DFT results

r2SCAN+rVV10 run on tetragonal (P42/nmc) HfO2 with Y on 6.25% of the cation sites and Mo on 3.12% of the cation sites, stress-free, one quasi-random Hf29Y2MoO64 cell finished: V/N_cation = 33.30 Å3
r2SCAN on PBEsol geometries run on Rh (space group Fm-3m), randomly distributed Sb_Rh substitutional defects, N_defects/N_sites = 2.9/100 finished: rough proportion of the projected density of states (PDOS) at the Fermi energy due to rhodium = 100 %, rough proportion of the projected density of states (PDOS) at the Fermi energy due to antimony = 0.0 %
PBEsol on rescaled r2SCAN geometries run on TiC (space group Fm-3m), iodine trapped by the carbon vacancy, I coordinated by 6 Ti and 12 C (remark: not checked against measurements; the small cell strains the interstitial, raising its energy; the small cell strains the trapped impurity, raising its energy) finished: E_b of interstitial I to the vacancy (no ZPE, E_b > 0 for attraction) = 3.59 eV, E_b(I–vacancy) for interstitial I (positive = bound, incl. r²SCAN ZPE) = 3.59 eV
optB86b-vdW run on a parallel bilayer of MoSi2N4 sliding from AbBcBbA BcCaCcB to AbBcBbA CaAbAaC stacking, under a vertical pressure of 4 GPa, sites lettered from the bottom, anions in capitals (remark: not checked against measurements) finished: shear DW energy (FK model) = 2.240 eV/nm, tensile domain wall energy (Frenkel-Kontorova model) = 3.756 eV/nm, FK-model width of a tensile domain boundary = 8.25 nm